Computed values

the reaction N2H4* → 2 NH2* on Ru(10-15) precovered with 2.2 tmm per nm², 1.35 nm² cell, tmm: trimethylenemethane / harmonic transition-state theory on rev-vdW-DF2 (remark: this method missed its lab check on clean surfaces' barriers; the layer has a lower arrangement that the search missed; counts from the reactant's rearranged layer; the search may have missed a lower arrangement of the layer) / base-10 logarithm of the per-site reverse rate constant in s⁻¹ at 300 °C and unit coverages -13.3
H<sub>2</sub>O<sub>2</sub>* dissociation to 2 OH* on the Mo(110) surface covered with 2.9 (CH<sub>3</sub>)<sub>3</sub>CN per nm², A = 1.75 nm² / harmonic transition-state theory on optB88-vdW//rev-vdW-DF2 (remark: the same calculation in rev-vdW-DF2 missed its lab check on clean surfaces' barriers; no saddle, as the path falls straight to the products; may be too fast, as any rise to the separated fragments isn't counted; a reactant or product has no intact minimum) / base-10 logarithm of the per-site reverse rate constant in s⁻¹ at 300 °C and unit coverages -33.5